formula; space group; case; theory; a [Å]; length of lattice vector c [Å]; doped-site bond distance d_avg, averaged over the 4 nearest neighbours [Å]; per-atom volume change ΔV/V0 [%]
Cd2ZnS2Se; No. 156; sulfur-site arsenic (next to 3 Cd and 1 Zn), 12.5% As doping; PBE; 4.135; 10.27; 2.560; 1.057